First-principles data

La3MoSi6O18 (space group P3)
functional: DFT-r2SCAN
compression modulus: 73 GPa

Os5ZnSi4 (space group P4/mmm)
functional: DFT-r2SCAN
compression modulus: 284 GPa

ordered Hf0.25Ti0.75O2 (space group P-1)
functional: r²SCAN+rVV10
compression modulus: 182 GPa

Rb2In2B2P4O16(OH)2 (space group P-1)
functional: DFT-r2SCAN
compression modulus: 63 GPa